formula  space group  theory  DOS within ~0.2 eV of E_F [states/eV per atom]
BaGe2Mg2  I4/mmm, No. 139  DFT (r2SCAN)  0.240